{"compound": "AgCuBr2", "space_group": "P-4m2, No. 115", "method": "PET-OMat-S (machine-learned potential)", "remark": "doubtful: the cell and its end members may not have kept one structure", "mixing enthalpy with respect to F-43m CuBr and F-43m AgBr [meV per atom]": 7.127}